We ran r2SCAN on an O atom (bonded to 2 In and 1 Ga; 3.13 Å from the defect) at an O vacancy (charge +2; the missing O was bonded to 2 In and 2 Ga; nearest metals In at 2.1 Å, Ga at 2.2 Å, In at 2.2 Å, Ga at 2.5 Å and Ga at 3.7 Å) in amorphous oxide of In and Ga in the atomic ratio 2:1 (remark: not checked against measurements; a learned potential made the glass; without the cell's charged background, about 0.2 eV higher per unit of positive charge; with the core hole its sign may differ) and found that its initial-state ΔBE(O 1s) vs. the O mean in the defect-free film is -0.40 eV and its O 1s binding energy shift in the initial-state approximation, relative to the same atom without the defect is 0.27 eV.
When an O atom (bonded to 1 In and 3 Zn; 2.55 Å from the defect) at interstitial H (charge -1; as H on metal; nearest metals In at 1.9 Å, Zn at 2.0 Å, In at 2.2 Å, In at 3.0 Å and In at 3.4 Å) in amorphous oxide of In and Zn in the atomic ratio 1:1 is calculated with r2SCAN (remark: not checked against measurements; a learned potential made the glass; usually not the lowest form at this charge; includes a lasting rearrangement of the glass; without the cell's charged background, about 0.2 eV higher per unit of positive charge; with the core hole its sign may differ), the initial-state ΔBE(O 1s) vs. the O mean in the defect-free film is -0.20 eV and the O 1s binding energy shift in the initial-state approximation, relative to the same atom without the defect is -0.26 eV.
When an O atom (neighbours Ga at 1.83 Å (which has 4 O), In at 2.11 Å (6 O), In at 2.19 Å (6 O)) in amorphous indium gallium zinc oxide with an atomic ratio of In:Ga:Zn = 2:3:1 (pristine structure from quench run 3) is calculated with r2SCAN (remark: not checked against measurements; a learned potential made the glass), the initial-state ΔBE(O 1s) vs. the O mean in the defect-free film is -0.50 eV.
We ran r2SCAN on an O atom (neighbours In at 2.12 Å (which has 5 O), In at 2.17 Å (5 O), In at 2.22 Å (6 O)) in amorphous oxide of In and Zn in the atomic ratio 5:1 (pristine structure from quench run 6) (remark: not checked against measurements; a learned potential made the glass) and found that its initial-state ΔBE(O 1s) vs. the O mean in the defect-free film is 0.33 eV.
When an O atom (bonded to 3 Ga; to 2 Ga without the defect; 3.96 Å from the defect) at interstitial H (charge -1; as a hydroxyl; nearest metals Ga at 2.2 Å, Zn at 2.5 Å, Ga at 2.5 Å, Ga at 2.7 Å and Ga at 3.1 Å) in amorphous oxide of Ga and Zn in the atomic ratio 5:1 is calculated with r2SCAN (remark: not checked against measurements; a learned potential made the glass; metals trap two of the electrons; includes a lasting rearrangement of the glass; without the cell's charged background, about 0.2 eV higher per unit of positive charge; with the core hole its sign may differ), the initial-state ΔBE(O 1s) vs. the O mean in the defect-free film is -0.70 eV and the O 1s binding energy shift in the initial-state approximation, relative to the same atom without the defect is 0.80 eV.
When an O atom (bonded to 2 In and 2 Zn; 2.99 Å from the defect) at interstitial H (charge -1; as H on metal; nearest metals Zn at 1.6 Å, Zn at 1.8 Å, Zn at 2.5 Å, In at 2.9 Å and Zn at 3.3 Å) in amorphous oxide of In and Zn in the atomic ratio 1:2 is calculated with r2SCAN (remark: not checked against measurements; a learned potential made the glass; usually not the lowest form at this charge; without the cell's charged background, about 0.2 eV higher per unit of positive charge; with the core hole its sign may differ), the initial-state ΔBE(O 1s) vs. the O mean in the defect-free film is -0.07 eV and the O 1s binding energy shift in the initial-state approximation, relative to the same atom without the defect is -0.01 eV.
When an O atom (bonded to 3 Ga; 2.75 Å from the defect) at an O vacancy holding one H (charge +1; as H on metal; the missing O was bonded to 3 Ga; nearest metals Ga at 1.7 Å, Ga at 1.9 Å, Ga at 2.8 Å, Ga at 2.9 Å and Ga at 3.2 Å) in amorphous Ga2O3 (a-Ga2O3) is calculated with r2SCAN (remark: not checked against measurements; a learned potential made the glass; without the cell's charged background, about 0.2 eV higher per unit of positive charge; with the core hole its sign may differ), the initial-state ΔBE(O 1s) vs. the O mean in the defect-free film is -0.02 eV and the O 1s binding energy shift in the initial-state approximation, relative to the same atom without the defect is 0.11 eV.
When an O atom (of a hydroxyl; neighbours Zn at 2.06 Å (which has 4 O), Zn at 2.07 Å (4 O), Zn at 2.12 Å (4 O); H at 0.972 Å; 0.97 Å from the defect) at interstitial H (charge +1; as a hydroxyl; nearest metals Zn at 2.3 Å, Zn at 2.4 Å, Zn at 2.5 Å, Zn at 2.8 Å and In at 3.3 Å) in amorphous oxide of In and Zn in the atomic ratio 1:3 is calculated with r2SCAN (remark: not checked against measurements; a learned potential made the glass; includes a lasting rearrangement of the glass; without the cell's charged background, about 0.2 eV higher per unit of positive charge; with the core hole its sign may differ), the initial-state ΔBE(O 1s) vs. the O mean in the defect-free film is 0.61 eV and the O 1s binding energy shift in the initial-state approximation, relative to the same atom without the defect is 1.08 eV.
We ran r2SCAN on an O atom (bonded to 1 Ga and 2 Zn; 3.24 Å from the defect) at an O vacancy (charge +2; the missing O was bonded to 1 Ga and 2 Zn; nearest metals Zn at 2.0 Å, Zn at 2.7 Å, Ga at 2.7 Å, Zn at 2.8 Å and Zn at 3.0 Å) in amorphous oxide of Ga and Zn in the atomic ratio 1:5 (remark: not checked against measurements; a learned potential made the glass; includes a lasting rearrangement of the glass; without the cell's charged background, about 0.2 eV higher per unit of positive charge; with the core hole its sign may differ) and found that its initial-state ΔBE(O 1s) vs. the O mean in the defect-free film is -0.32 eV and its O 1s binding energy shift in the initial-state approximation, relative to the same atom without the defect is 0.05 eV.
When an O atom (bonded to 2 In and 2 Zn; 3.54 Å from the defect) at an O vacancy holding one H (charge -1; as H on metal; the missing O was bonded to 2 In and 2 Zn; nearest metals Zn at 1.7 Å, In at 1.9 Å, Zn at 2.2 Å, In at 2.4 Å and Zn at 3.3 Å) in amorphous In-Ga-Zn oxide (In:Ga:Zn = 3:1:1) is calculated with r2SCAN (remark: not checked against measurements; a learned potential made the glass; it may ionize in a larger cell; metals trap two of the electrons, and in HSE06 such forms are almost never as stable as charge +1; without the cell's charged background, about 0.2 eV higher per unit of positive charge; with the core hole its sign may differ), the initial-state ΔBE(O 1s) vs. the O mean in the defect-free film is -0.27 eV and the O 1s binding energy shift in the initial-state approximation, relative to the same atom without the defect is -0.17 eV.
When an O atom (bonded to 2 Ga and 1 Zn; 2.20 Å from the defect) at an O vacancy with one H 4.1 Å away (charge -1; as H on metal; the missing O was bonded to 2 Ga and 1 Zn; the metals nearest to the vacant site are Zn at 1.3 Å, Ga at 1.4 Å, Ga at 2.5 Å, Ga at 3.3 Å and Ga at 3.7 Å) in amorphous oxide of Ga and Zn in the atomic ratio 2:1 is calculated with r2SCAN (remark: not checked against measurements; a learned potential made the glass; metals trap two of the electrons; includes a lasting rearrangement of the glass; without the cell's charged background, about 0.2 eV higher per unit of positive charge; with the core hole its sign may differ), the initial-state ΔBE(O 1s) vs. the O mean in the defect-free film is -0.58 eV and the O 1s binding energy shift in the initial-state approximation, relative to the same atom without the defect is -0.01 eV.
When an O atom (bonded to 1 In and 1 Ga; 3.58 Å from the defect) at an O vacancy with one H 2.9 Å away (charge -1; as H on metal; the missing O was bonded to 4 Ga; the metals nearest to the vacant site are Ga at 1.4 Å, Ga at 1.5 Å, Ga at 2.4 Å, Ga at 3.5 Å and Ga at 3.8 Å) in amorphous oxide of In and Ga in the atomic ratio 1:5 is calculated with r2SCAN (remark: not checked against measurements; a learned potential made the glass; metals trap two of the electrons, and in HSE06 such forms are almost never as stable as charge +1; without the cell's charged background, about 0.2 eV higher per unit of positive charge; with the core hole its sign may differ), the initial-state ΔBE(O 1s) vs. the O mean in the defect-free film is -0.69 eV and the O 1s binding energy shift in the initial-state approximation, relative to the same atom without the defect is -0.25 eV.
When an O atom (bonded to 4 Zn; 2.99 Å from the defect) at an O vacancy holding two H (charge 0; as two H on metals; the missing O was bonded to 1 Ga and 3 Zn; nearest metals Ga at 1.8 Å, Zn at 2.1 Å, Zn at 2.2 Å, Zn at 3.1 Å and Zn at 3.2 Å) in amorphous Ga-Zn oxide (Ga:Zn = 1:2) is calculated with r2SCAN (remark: not checked against measurements; a learned potential made the glass; includes a lasting rearrangement of the glass; with the core hole its sign may differ), the initial-state ΔBE(O 1s) vs. the O mean in the defect-free film is -0.38 eV and the O 1s binding energy shift in the initial-state approximation, relative to the same atom without the defect is -0.07 eV.
We ran r2SCAN on an O atom (bonded to 4 Zn; 2.86 Å from the defect) at an O vacancy (charge 0; the missing O was bonded to 2 In and 2 Zn; nearest metals Zn at 1.7 Å, In at 1.9 Å, In at 2.3 Å, Zn at 2.3 Å and Zn at 2.9 Å) in amorphous oxide of In and Zn in the atomic ratio 1:5 (remark: not checked against measurements; a learned potential made the glass; it may ionize in a larger cell; with the core hole its sign may differ) and found that its initial-state ΔBE(O 1s) vs. the O mean in the defect-free film is 0.16 eV and its O 1s binding energy shift in the initial-state approximation, relative to the same atom without the defect is 0.28 eV.
When an O atom (bonded to 3 In; 3.25 Å from the defect) at an O vacancy holding one H (charge -1; as H on metal; the missing O was bonded to 2 In and 1 Ga; nearest metals Ga at 1.6 Å, In at 1.7 Å, In at 2.4 Å, Zn at 3.3 Å and Zn at 3.7 Å) in amorphous In-Ga-Zn oxide (In:Ga:Zn = 5:1:6) is calculated with r2SCAN (remark: not checked against measurements; a learned potential made the glass; it may ionize in a larger cell; metals trap two of the electrons, and in HSE06 such forms are almost never as stable as charge +1; without the cell's charged background, about 0.2 eV higher per unit of positive charge; with the core hole its sign may differ), the initial-state ΔBE(O 1s) vs. the O mean in the defect-free film is -0.38 eV and the O 1s binding energy shift in the initial-state approximation, relative to the same atom without the defect is -0.06 eV.
We ran r2SCAN on an O atom (bonded to 1 Ga and 3 Zn; 3.60 Å from the defect) at an O vacancy holding one H (charge -1; as H on metal; the missing O was bonded to 2 Ga and 1 Zn; nearest metals Ga at 1.8 Å, Ga at 1.8 Å, Zn at 2.4 Å, Zn at 3.0 Å and Zn at 3.3 Å) in amorphous oxide of Ga and Zn in the atomic ratio 1:1 (remark: not checked against measurements; a learned potential made the glass; metals trap two of the electrons; without the cell's charged background, about 0.2 eV higher per unit of positive charge; with the core hole its sign may differ) and found that its initial-state ΔBE(O 1s) vs. the O mean in the defect-free film is -0.11 eV and its O 1s binding energy shift in the initial-state approximation, relative to the same atom without the defect is -0.04 eV.
When an O atom (bonded to 2 In and 1 Ga; to 1 In and 2 Ga without the defect; 2.62 Å from the defect) at interstitial H (charge -1; as a hydroxyl; nearest metals In at 2.6 Å, In at 2.6 Å, In at 2.7 Å, In at 2.7 Å and In at 3.1 Å) in amorphous oxide of In and Ga in the atomic ratio 3:1 is calculated with r2SCAN (remark: not checked against measurements; a learned potential made the glass; metals trap two of the electrons, and in HSE06 such forms are almost never as stable as charge +1; includes a lasting rearrangement of the glass; without the cell's charged background, about 0.2 eV higher per unit of positive charge; with the core hole its sign may differ), the initial-state ΔBE(O 1s) vs. the O mean in the defect-free film is -0.29 eV and the O 1s binding energy shift in the initial-state approximation, relative to the same atom without the defect is -0.35 eV.
We ran r2SCAN on an O atom (neighbours Ga at 1.81 Å (which has 4 O), Zn at 1.83 Å (3 O), Zn at 1.96 Å (4 O); 2.87 Å from the defect) at an O vacancy (charge +2; the missing O was bonded to 1 In, 1 Ga and 1 Zn; nearest metals Zn at 2.4 Å, Ga at 2.8 Å, In at 2.9 Å, Ga at 3.1 Å and Ga at 3.2 Å) in amorphous In-Ga-Zn oxide (In:Ga:Zn = 1:2:1) (remark: not checked against measurements; a learned potential made the glass; without the cell's charged background, about 0.2 eV higher per unit of positive charge; with the core hole its sign may differ) and found that its initial-state ΔBE(O 1s) vs. the O mean in the defect-free film is 0.32 eV and its O 1s binding energy shift in the initial-state approximation, relative to the same atom without the defect is 0.69 eV.
We ran r2SCAN on an O atom (bonded to 1 In, 2 Ga and 1 Zn; to 1 In and 2 Ga without the defect; 3.63 Å from the defect) at an O vacancy holding one H (charge -1; as H on metal; the missing O was bonded to 2 In and 2 Zn; nearest metals In at 1.6 Å, In at 2.0 Å, Zn at 2.1 Å, Zn at 3.2 Å and Zn at 3.5 Å) in amorphous indium gallium zinc oxide with an atomic ratio of In:Ga:Zn = 5:1:3 (remark: not checked against measurements; a learned potential made the glass; metals trap two of the electrons, and in HSE06 such forms are almost never as stable as charge +1; without the cell's charged background, about 0.2 eV higher per unit of positive charge; with the core hole its sign may differ) and found that its initial-state ΔBE(O 1s) vs. the O mean in the defect-free film is 0.01 eV and its O 1s binding energy shift in the initial-state approximation, relative to the same atom without the defect is 0.12 eV.
We ran r2SCAN on an O atom (bonded to 2 In and 2 Zn; 2.70 Å from the defect) at two interstitial H from a split H2 (charge 0; as one H on metal and a hydroxyl; the metals nearest to either H are Zn at 1.6 Å, Zn at 2.4 Å, In at 2.5 Å, Zn at 2.6 Å and In at 2.7 Å) in amorphous oxide of In and Zn in the atomic ratio 2:1 (remark: not checked against measurements; a learned potential made the glass; with the core hole its sign may differ) and found that its initial-state ΔBE(O 1s) vs. the O mean in the defect-free film is 0.39 eV and its O 1s binding energy shift in the initial-state approximation, relative to the same atom without the defect is -0.34 eV.
We ran r2SCAN on an O atom (bonded to 2 Ga and 1 Zn; 3.46 Å from the defect) at interstitial H (charge +1; as a hydroxyl; nearest metals Ga at 2.4 Å, Ga at 2.4 Å, Ga at 2.8 Å, Zn at 3.0 Å and Ga at 3.1 Å) in amorphous indium gallium zinc oxide with an atomic ratio of In:Ga:Zn = 1:4:1 (remark: not checked against measurements; a learned potential made the glass; without the cell's charged background, about 0.2 eV higher per unit of positive charge; with the core hole its sign may differ) and found that its initial-state ΔBE(O 1s) vs. the O mean in the defect-free film is 0.05 eV and its O 1s binding energy shift in the initial-state approximation, relative to the same atom without the defect is 0.07 eV.
When an O atom (bonded to 1 Ga and 2 Zn; to 1 In, 1 Ga and 2 Zn without the defect; 1.64 Å from the defect) at interstitial H (charge +1; as a hydroxyl; nearest metals Ga at 2.5 Å, Ga at 2.5 Å, Zn at 2.6 Å, In at 2.7 Å and In at 2.7 Å) in amorphous In-Ga-Zn oxide (In:Ga:Zn = 2:1:2) is calculated with r2SCAN (remark: not checked against measurements; a learned potential made the glass; includes a lasting rearrangement of the glass; without the cell's charged background, about 0.2 eV higher per unit of positive charge; with the core hole its sign may differ), the initial-state ΔBE(O 1s) vs. the O mean in the defect-free film is 0.25 eV and the O 1s binding energy shift in the initial-state approximation, relative to the same atom without the defect is -0.63 eV.
When an O atom (bonded to 3 In and 1 Ga; to 4 In without the defect; 2.38 Å from the defect) at an O vacancy (charge 0; the missing O was bonded to 2 Ga and 1 Zn; nearest metals Ga at 1.5 Å, Ga at 1.7 Å, Zn at 2.1 Å, Ga at 3.2 Å and In at 3.5 Å) in amorphous indium gallium zinc oxide with an atomic ratio of In:Ga:Zn = 10:1:1 is calculated with r2SCAN (remark: not checked against measurements; a learned potential made the glass; it may ionize in a larger cell; with the core hole its sign may differ), the initial-state ΔBE(O 1s) vs. the O mean in the defect-free film is -0.09 eV and the O 1s binding energy shift in the initial-state approximation, relative to the same atom without the defect is 0.15 eV.
When an O atom (bonded to 2 In and 1 Ga; 2.89 Å from the defect) at an O vacancy with one H 2.1 Å away (charge -1; as H on metal; the missing O was bonded to 3 Ga; the metals nearest to the vacant site are Ga at 1.7 Å, In at 1.7 Å, Ga at 2.7 Å, Ga at 3.3 Å and Ga at 3.4 Å) in amorphous In-Ga oxide (In:Ga = 1:1) is calculated with r2SCAN (remark: not checked against measurements; a learned potential made the glass; metals trap two of the electrons, and in HSE06 such forms are almost never as stable as charge +1; includes a lasting rearrangement of the glass; without the cell's charged background, about 0.2 eV higher per unit of positive charge; with the core hole its sign may differ), the initial-state ΔBE(O 1s) vs. the O mean in the defect-free film is -0.24 eV and the O 1s binding energy shift in the initial-state approximation, relative to the same atom without the defect is -0.17 eV.
When an O vacancy (charge 0) in amorphous InGaZnO4 (a-InGaZnO4) is calculated with r2SCAN (remark: not checked against measurements; a learned potential made the glass; with the core hole its sign may differ; some sites may ionize in a larger cell; some sites include a lasting rearrangement of the glass), the initial-state ΔEB(O 1s) (mean for the defect's O neighbors within 4 Å, referenced to the same atoms in the defect-free cell, averaged over 64 sites) is 0.03 eV, the initial-state O 1s core-electron binding energy shift (ΔCEBE) from the same atoms in the defect-free host, averaged over O within 4 Å of the defect, minimum of 64 sites sampled is -0.17 eV, the maximum over 64 defect sites of the mean initial-state O 1s core-level binding-energy shift of O atoms within 4 Å of the defect, relative to the same atoms without the defect is 0.24 eV and the scatter (1σ) of the initial-state O 1s binding-energy shift among 64 sites, each averaged over the O within 4 Å of the defect, relative to the same atoms without it is 0.08 eV.
We ran r2SCAN on an O atom (bonded to 1 In, 1 Ga and 2 Zn; 2.82 Å from the defect) at interstitial H (charge +1; as a hydroxyl; nearest metals Zn at 2.4 Å, Ga at 2.5 Å, Zn at 2.5 Å, In at 2.9 Å and In at 3.1 Å) in amorphous indium gallium zinc oxide with an atomic ratio of In:Ga:Zn = 3:2:1 (remark: not checked against measurements; a learned potential made the glass; without the cell's charged background, about 0.2 eV higher per unit of positive charge; with the core hole its sign may differ) and found that its initial-state ΔBE(O 1s) vs. the O mean in the defect-free film is 0.27 eV and its O 1s binding energy shift in the initial-state approximation, relative to the same atom without the defect is 0.40 eV.
When an O atom (bonded to 1 Ga and 3 Zn; 2.96 Å from the defect) at interstitial H (charge +1; as a hydroxyl; nearest metals Ga at 2.3 Å, Ga at 2.4 Å, Zn at 2.5 Å, Zn at 2.9 Å and Ga at 3.1 Å) in amorphous indium gallium zinc oxide with an atomic ratio of In:Ga:Zn = 1:3:2 is calculated with r2SCAN (remark: not checked against measurements; a learned potential made the glass; includes a lasting rearrangement of the glass; without the cell's charged background, about 0.2 eV higher per unit of positive charge; with the core hole its sign may differ), the initial-state ΔBE(O 1s) vs. the O mean in the defect-free film is -0.20 eV and the O 1s binding energy shift in the initial-state approximation, relative to the same atom without the defect is -0.03 eV.
We ran r2SCAN on an O atom (bonded to 1 In and 3 Ga; 2.86 Å from the defect) at an O vacancy holding two H (charge 0; as two H on metals; the missing O was bonded to 2 In and 1 Ga; nearest metals Ga at 1.9 Å, Ga at 2.7 Å, In at 2.9 Å, Ga at 3.2 Å and In at 3.3 Å) in amorphous In-Ga oxide (In:Ga = 1:2) (remark: not checked against measurements; a learned potential made the glass; with the core hole its sign may differ) and found that its initial-state ΔBE(O 1s) vs. the O mean in the defect-free film is -0.09 eV and its O 1s binding energy shift in the initial-state approximation, relative to the same atom without the defect is -0.09 eV.
We ran r2SCAN on an O atom (bonded to 3 In; 1.81 Å from the defect) at interstitial H (charge -1; as a hydroxyl; nearest metals In at 2.6 Å, In at 2.7 Å, In at 2.7 Å, In at 3.0 Å and In at 3.1 Å) in amorphous In-Ga-Zn oxide (In:Ga:Zn = 4:1:1) (remark: not checked against measurements; a learned potential made the glass; it may ionize in a larger cell; metals trap two of the electrons, and in HSE06 such forms are almost never as stable as charge +1; without the cell's charged background, about 0.2 eV higher per unit of positive charge; with the core hole its sign may differ) and found that its initial-state ΔBE(O 1s) vs. the O mean in the defect-free film is -0.52 eV and its O 1s binding energy shift in the initial-state approximation, relative to the same atom without the defect is 0.11 eV.